monoclinic NbTe2 (20-1) on top of α-Pt2Si (101)
functional: r2SCAN+rVV10
ideal work of separation: 0.96 J/m²
shortest nearest-neighbor distance across the interface: 2.69 Å
CPD: -0.04 eV

pyrite-type RuTe2 (100) on top of SiC (110) (F-43m)
functional: r2SCAN+rVV10
ideal work of separation: 1.43 J/m²
shortest nearest-neighbor distance across the interface: 2.13 Å
interface dipole (ID): -0.51 eV